compound; space group; case; method; result
NaGaTe2; P1; spin polarization neglected; DFT-r2SCAN; volume 33.0 Å3/atom
Sr3MoO6 (11-20) surface; R-3; -; DFT-r2SCAN; surface energy γ 0.81 J m-2